crystal	space group	case	theory	vacuum work function [eV]
cubic MnFeCo2(331) slab	Fm-3m, cubic	-	r²SCAN	4.32
Sc6O	P-31m	(11-21) surface	r²SCAN	3.32
orthorhombic Mn2CoSn(100) slab	Imm2, orthorhombic	-	r²SCAN	3.90
trigonal Ti2Nb3Mo4(01-13) slab	P-3m1, trigonal	-	r²SCAN+rVV10	3.79